First-principles data

| compound | space group | method | remark | alloy formation enthalpy from the Pm-3m parent compounds BaTiO3 and SrTiO3 [meV per atom] |
|---|---|---|---|---|
| Ti3SrBa2O9 | P-3m1 | DFT-PBE | doubtful: it includes the strain energy of another functional's geometry | 3.850 |